Co3Fe3MnPt [Pmm2, orthorhombic] (+0.8% isotropic strain within the (010) plane) was studied in PBEsol+DMFT, where its largest local d moment surviving at long times in the paramagnet equals 3.329 Bohr magnetons and its highest instantaneous on-site magnetic moment of the d electrons equals 3.549 Bohr magnetons.
VMo3S7Te [P3m1] was studied in PBEsol+DMFT, where its largest local d moment surviving at long times in the paramagnet equals 0.495 Bohr magnetons, its highest instantaneous on-site magnetic moment of the d electrons equals 1.827 Bohr magnetons and its quasiparticle mass enhancement factor m*/m_b equals 1.432.
Within PBEsol+DMFT, Co2Pt4AuCu [P4mm] is found to have a largest local d moment surviving at long times in the paramagnet of 1.449 Bohr magnetons, a highest instantaneous on-site magnetic moment of the d electrons of 1.847 Bohr magnetons and a quasiparticle mass enhancement factor m*/m_b of 2.762.
Hf2O8TaTi [C2/m, monoclinic] was studied in PBEsol+DMFT, where its largest local d moment surviving at long times in the paramagnet equals 0.956 Bohr magnetons and its highest instantaneous on-site magnetic moment of the d electrons equals 1.336 Bohr magnetons.
Within PBEsol+DMFT, Co6In2SbSn [P-6m2, hexagonal] is found to have a largest local d moment surviving at long times in the paramagnet of 0.931 Bohr magnetons, a highest instantaneous on-site magnetic moment of the d electrons of 1.614 Bohr magnetons and a quasiparticle mass enhancement factor m*/m_b of 2.441.
Fe5Si7 [I4mm] (-3% biaxial strain in the (001) plane) was studied in PBEsol+DMFT, where its largest local d moment surviving at long times in the paramagnet equals 0.391 Bohr magnetons, its highest instantaneous on-site magnetic moment of the d electrons equals 1.665 Bohr magnetons and its quasiparticle mass enhancement factor m*/m_b equals 1.463.
Within PBEsol+DMFT, Co4CuW [F-43m, cubic] is found to have a largest local d moment surviving at long times in the paramagnet of 0.252 Bohr magnetons, a highest instantaneous on-site magnetic moment of the d electrons of 1.458 Bohr magnetons and a quasiparticle mass enhancement factor m*/m_b of 1.470.
Ga2PdPtV2 [P-6m2, hexagonal] was studied in PBEsol+DMFT (remark: not the ground state), where its largest local d moment surviving at long times in the paramagnet equals 1.021 Bohr magnetons, its highest instantaneous on-site magnetic moment of the d electrons equals 2.165 Bohr magnetons and its quasiparticle mass enhancement factor m*/m_b equals 1.833.